Calculated properties

Crystal	Space group	Functional	Result
C15H19NO3S	P-1	r2SCAN+rVV10	nearest-neighbour bond length d(H–N) 1.02 Å; nearest-neighbour bond length d(C–H) 1.08 Å; nearest-neighbour bond length d(C–O) 1.21 Å; nearest-neighbour C–C distance 1.39 Å; nearest-neighbour bond length d(C–N) 1.46 Å; nearest-neighbour bond length d(C–S) 1.80 Å
RbNiPdF6	C2	r2SCAN+U	nearest-neighbour bond length d(Ni–F) 1.96 Å; nearest-neighbour bond length d(Pd–F) 1.97 Å; nearest-neighbour bond length d(Rb–F) 2.76 Å